Within DD-PBE0 on HSE06 geometries, C on Al's site in α-Al2O3 in R-3c (charge +2, spin 1/2, about C1 symmetry, nucleus: Al with 6 O at 1.83 to 1.97 Å, 1.86 Å from the atom with the most spin) is found to have a ²⁷Al quadrupolar coupling constant of -2.05 MHz and a Voronoi atomic spin population ρ of -0.009 electrons.
Within HSE06, the Al_N defect in AlN (charge -1, spin 1/2, about Cs symmetry, nucleus: Al with 3 N at 1.87 to 1.91 Å and 1 Al at 2.27 Å, 2.27 Å from the atom with the most spin, mean of 2 alike) is found to have a ²⁷Al quadrupolar coupling constant of 2.66 MHz, an EFG asymmetry parameter η of 0.85, a Voronoi atomic spin population ρ of 0.158 electrons, a s-orbital spin population in the atom's PAW sphere of 0.025 electrons, an integrated p spin density inside the atomic PAW sphere of 0.052 electrons and an atomic d spin population ρd (PAW sphere) of 0.011 electrons.